Calculated properties

Formula, Space group, Theory, Result
Sc3Pt2Ga, P4/mmm, DFT (r2SCAN), density 9.150 g/cm³; mean distance to the nearest neighbour 2.842 Å; lattice constant a 3.361 Å; lattice constant c 9.555 Å; mean distance from the Ga site to its 14 nearest neighbours 3.067 Å
Mg3Pd2PtGa3, P-62m, DFT (r2SCAN), density 7.654 g/cm³; mean distance to the nearest neighbour 2.658 Å; lattice constant a 7.100 Å; lattice constant c 3.429 Å; mean distance from the Pt site to its 9 nearest neighbours 2.658 Å
Cu3Ir4Ge2, P-3m1, DFT (r2SCAN), density 15.38 g/cm³; mean distance to the nearest neighbour 2.503 Å; lattice constant a 4.163 Å; lattice constant c 7.948 Å; mean distance from the Ir site to its 14 nearest neighbours 2.755 Å
CaZn3O4, Pm-3m, DFT (PBEsol), density 5.798 g/cm³; mean distance to the nearest neighbour 2.207 Å; lattice constant a 4.414 Å; mean distance from Ca to its 6 nearest neighbours 2.207 Å; mean distance from Zn to its 6 nearest neighbours 2.207 Å
Au2CaSiS4, Pmn21, DFT (r2SCAN), density 5.209 g/cm³; mean distance to the nearest neighbour 2.256 Å; lattice constant a 8.155 Å; lattice constant b 6.933 Å; lattice constant c 6.657 Å; mean distance from the Ca site to its 4 nearest neighbours 2.801 Å
Zr2InAl, Cmmm, DFT (PBEsol), density 6.703 g/cm³; mean distance to the nearest neighbour 3.046 Å; lattice constant a 6.104 Å; lattice constant b 8.570 Å; lattice constant c 3.071 Å; mean distance from the In site to its 12 nearest neighbours 3.051 Å
Ba2SrWO6, C2/m, DFT (r2SCAN), density 6.731 g/cm³; mean distance to the nearest neighbour 2.131 Å; lattice constant a 10.44 Å; lattice constant b 6.036 Å; lattice constant c 6.138 Å; β of the conventional cell 125.0 °
AgAsO3, R-3, DFT (r2SCAN), density 6.421 g/cm³; mean distance to the nearest neighbour 1.946 Å; lattice constant a 4.905 Å; lattice constant c 17.19 Å; mean distance from the Ag site to its 3 nearest neighbours 2.380 Å
HfAuAl, P63/mmc, DFT (r2SCAN), density 12.43 g/cm³; mean distance to the nearest neighbour 2.706 Å; lattice constant a 4.427 Å; lattice constant c 6.336 Å; mean distance from the Hf site to its 14 nearest neighbours 3.030 Å
Cu2ZnGeSeS3, Cm, DFT (r2SCAN), density 4.740 g/cm³; mean distance to the nearest neighbour 2.292 Å; lattice constant a 7.595 Å; lattice constant b 7.541 Å; lattice constant c 6.576 Å; β of the conventional cell 125.0 °
Hf2Ir2BiSb, P-4m2, DFT (r2SCAN), density 13.86 g/cm³; mean distance to the nearest neighbour 2.745 Å; mean distance from Sb to its 4 nearest neighbours 2.728 Å; mean distance from Bi to its 4 nearest neighbours 2.778 Å
YAgGa2Al, I-4m2, DFT (PBEsol), density 6.516 g/cm³; mean distance to the nearest neighbour 2.611 Å; lattice constant a 4.097 Å; lattice constant c 11.03 Å; mean distance from the Y site to its 16 nearest neighbours 3.284 Å
CsH2PO3S, Cm, hybrid DFT (HSE06), density 2.957 g/cm³; mean distance to the nearest neighbour 1.542 Å; lattice constant a 6.789 Å; lattice constant b 6.507 Å; lattice constant c 6.473 Å; β of the conventional cell 105.0 °
K6Cd3O, C2/m, DFT (PBEsol), density 2.603 g/cm³; mean distance to the nearest neighbour 2.643 Å; lattice constant b 7.754 Å; lattice constant c 7.168 Å; mean distance from the Cd site to its first shell of neighbours 2.771 Å
TiIrP, P-62m, DFT (PBEsol), density 10.94 g/cm³; mean distance to the nearest neighbour 2.412 Å; lattice constant a 6.194 Å; lattice constant c 3.715 Å; mean distance from the Ti site to its 15 nearest neighbours 2.879 Å
TaCoGe, P63mc, DFT (PBEsol), density 12.24 g/cm³; mean distance to the nearest neighbour 2.428 Å; lattice constant a 4.005 Å; lattice constant c 6.104 Å; mean distance from the Ta site to its 14 nearest neighbours 2.830 Å